RuSbP in Pmn2$_1$, no. 31, V$_{Sb}^{×}$ defect, periodic cell with 24 atoms by r²SCAN => average outward relaxation of the first-neighbor shell around the defect 0.180 Å, greatest distance moved by any host atom 0.303 Å
(100)-oriented Hf$_2$Zr$_2$CN surface in Cmmm, no. 65, 7.5 Å thick by HSE06 (remark: doubtful: it includes the strain energy of another functional's geometry) => surface energy γ 2.23 J/m²
post-perovskite calcium ruthenium trioxide by r²SCAN (remark: doubtful: the cells may be in different spin or electronic states, so their differences needn't come from the stated change) => reflectance R at λ = 589 nm 15.87 %, n at 589 nm 2.323, extinction coefficient at 589 nm 0.041
Ti3RhPt2, (110) film, about 8 Å thick ({110} on the underlying tetragonal axes), with Pd for the outermost Pt by HSE06 (remark: doubtful) => net magnetization 0.53 μB per atom